Pd7Se4 (100) surface in P2_12_12
functional: r²SCAN
surface energy: 0.92 J m⁻²

Sc2Ta3Hg2C4 (0001) surface in R-3m
functional: r²SCAN
surface energy: 0.70 J m⁻²

TmPtAs (10-11) surface in P-6m2
functional: r²SCAN
surface energy: 1.01 J m⁻²

Fe5Co4Si (151) surface in Cmmm
functional: r²SCAN
surface energy: 2.55 J m⁻²

Bi8PdO8Br12 (021) surface in C2/m
functional: r2SCAN+rVV10
surface energy: 0.42 J m⁻²

Al3BC (10-10) surface in P6_3cm
functional: r²SCAN
surface energy: 1.97 J m⁻²

ScRhTe (11-20) surface in P6_3mc
functional: r²SCAN
surface energy: 1.07 J m⁻²

Y2Ni2O7 (111) surface in Fd-3m, no spin
functional: r2SCAN+U+rVV10
remark: may be polar
surface energy: 1.66 J m⁻²

Li4Sc3Zr7Ir8Cu3Sn6Sb4 in Pm, (20-1) surface
functional: r²SCAN
remark: may be polar
surface energy: 1.73 J m⁻²

Ag4PbMg13In2Te20 (301) surface in I-4
functional: r2SCAN+rVV10
remark: may be polar
surface energy: 0.54 J m⁻²

BeGe20Si10N40 (100) surface in Pm
functional: r²SCAN
remark: may be polar
surface energy: 1.93 J m⁻²

Mn2Ni3Ga (100) surface in I4/mmm
functional: r²SCAN
surface energy: 1.91 J m⁻²

Rh3Ir in P63/mmc, (10-10) surface
functional: r²SCAN
surface energy: 2.29 J m⁻²

RbTh2P3 (0001) surface in P-3m1
functional: r2SCAN+rVV10
surface energy: 0.59 J m⁻²

LiNbO3-type lithium tantalate (11-20) surface
functional: r²SCAN
remark: perhaps lowered by a distortion
surface energy: 1.44 J m⁻²

thallium niobate (110) surface in P1
functional: r²SCAN
surface energy: 0.61 J m⁻²

TlScTeO6 (10-11) surface in P321
functional: r²SCAN
remark: may be polar
surface energy: 1.14 J m⁻²

germanium difluoride (110) surface in P2_12_12_1
functional: r2SCAN+rVV10
surface energy: 0.28 J m⁻²

LaBiGa2O6 (010) surface in Cmc2_1
functional: r²SCAN
surface energy: 1.23 J m⁻²

Mg3HfSn4I18 (0001) surface in P3
functional: r²SCAN
surface energy: 0.02 J m⁻²

Si3O6S (010) surface in P1
functional: r²SCAN
remark: may be polar
surface energy: 1.51 J m⁻²

CsIn3Br6 in Pnnm, (110) surface
functional: r2SCAN+rVV10
surface energy: 0.19 J m⁻²

NaCaBiWO6 (01-12) surface in R3
functional: r²SCAN
remark: perhaps lowered by a distortion
surface energy: 0.71 J m⁻²

Na6Ti14N21 (0001) surface in P-3
functional: r²SCAN
surface energy: 1.06 J m⁻²